Formula & Space group & System & Method & Result \\
\hline
HfZrTi$_2$N$_4$ & R3m & +3% (0001) biaxial strain & WC & DOS near E$_F$ (about ±0.2 eV) 0.371 states/eV per atom \\
In2Ga3Sc3N8 & Pm & - & PET-OMAD-S (machine-learned potential) & heat of formation -0.85 eV/atom \\